First-principles data

## orthorhombic LiMn<sub>2</sub>O<sub>4</sub> [Imma, #74]
r2SCAN+U results
average voltage for full Li extraction: 3.89 V

## monoclinic LiCo<sub>2</sub>P<sub>3</sub>O<sub>10</sub> [P2<sub>1</sub>/m, #11]
r2SCAN+U results
average voltage for full Li extraction: 4.91 V